compound & space group & functional & result \\
\hline
tetragonal SrLi2GeS4 & I-42m & DFT (r2SCAN) & EFG tensor eigenvalue Vzz for Li 0.193 ×10²¹ V/m²; ηQ(Li) 0.00; Li quadrupolar coupling constant CQ (absolute value) 0.187 MHz; Li NQR frequency ν_NQR (highest line) 0.093 MHz; EFG tensor eigenvalue Vzz for Sr -0.73 ×10²¹ V/m²; ηQ(Sr) 0.00 \\
hexagonal GaPt2Mg4Ge & P-6m2 & DFT (r2SCAN) & DOS at EF with SOC 0.15 per eV per atom \\
cubic InCu2Mg & Fm-3m & DFT (r2SCAN) & Fermi-level density of states 0.20 per eV per atom \\
orthorhombic Ga5Ru6Sc & Cmmm & DFT (r2SCAN) & average QTAIM charge of Sc 1.52 e; average QTAIM charge of Ru -0.62 e; average QTAIM charge of Ga 0.44 e \\
TiNbRu2 & Fm-3m & DFT (r2SCAN) & electron occupation of the 3d subshell per titanium atom 2.7; centroid of the occupied Ti 3d PDOS (EF = 0) -3.09 eV; electron occupation of the 4d subshell per niobium atom 4.1; centroid of the occupied Nb 4d PDOS (EF = 0) -3.72 eV; electron occupation of the 4d subshell per ruthenium atom 7.3; centroid of the occupied Ru 4d PDOS (EF = 0) -3.61 eV \\
triclinic C6H14Cl2FeNO5 & P-1 & r2SCAN+rVV10 & net magnetization 0.00 μB per atom \\
SrCa5Mn4Ga2O16 & Pm & r2SCAN+U & heat of formation -2.64 eV/atom \\
Hf2VCo3 & R-3m & DFT (r2SCAN) & Drude plasma frequency 3.78 eV; Fermi-surface rms average of vF 2.96 ×10⁵ m/s; ρ0 × λ 11.1 ×10⁻¹⁶ Ω m²; minimum plasma frequency 3.58 eV; largest intraband plasma frequency 4.15 eV; ρλ along the most favorable axis 9.48 ×10⁻¹⁶ Ω m² \\
tetragonal Al6GaCuLa2 & P4mm & DFT (r2SCAN) & real permittivity ε′ at 633 nm -3.3; imaginary dielectric function ε2(633 nm) 28 \\
ScAg2Al & Fm-3m & DFT (r2SCAN) & volume-specific absorption cross-section σ_abs/V of a small sphere in H₂O (400–700 nm) 18 μm²/μm³; volume-specific absorption cross-section σ_abs/V of a small sphere in H₂O (700–1350 nm) 5.8 μm²/μm³ \\
orthorhombic ThTlLiS3 & Cmcm & r2SCAN+rVV10 & electron occupation of the 3p subshell per sulfur atom 4.7; occupied S 3p band centre relative to the VBM -1.67 eV \\
monoclinic ZrGeF6 & P2/c & r2SCAN+SOC & energy separation of the spin-split valence bands 0.00 meV; valence-band spin-splitting constant 0.00 eV Å; spin splitting ΔCB 0.00 meV; linear spin-splitting coefficient of the conduction band 0.00 eV Å \\